| compound | symmetry | case | method | vacuum work function [eV] |
|---|---|---|---|---|
| (201) Sb5Se5S2 surface | C2/m | - | r2SCAN+rVV10 | 4.28 |
| (10-11) Ti2TaB6 surface | P6/mmm | - | r²SCAN | 3.98 |
| (101) NaCu2O4 surface | I41/a | - | r2SCAN+U+rVV10 | 5.32 |
| (10-10) YRh2 surface | P63/mmc | - | r²SCAN | 3.00 |
| (103) Ti2MoBe surface | P4/mmm | - | r²SCAN | 4.19 |
| MgGaAl2 | P4/mmm | (111) surface | r²SCAN | 3.91 |
| (210) KMoO3 surface | Pm-3m | - | r2SCAN+rVV10 | 3.29 |
| (001) Mg5Ag9 surface | Pmma | differently terminated | r²SCAN | 4.21 |
| ScHfOs2 | Fm-3m | (210) surface | GGA-PBEsol | 4.07 |
| Ru2TaSn | I4/mmm | (114) surface | r²SCAN | 4.02 |
| Hf2TaC3 | Immm | (103) surface | r²SCAN | 3.48 |
| (101) LuZrCo2Si2 surface | P21/m | - | r²SCAN | 3.34 |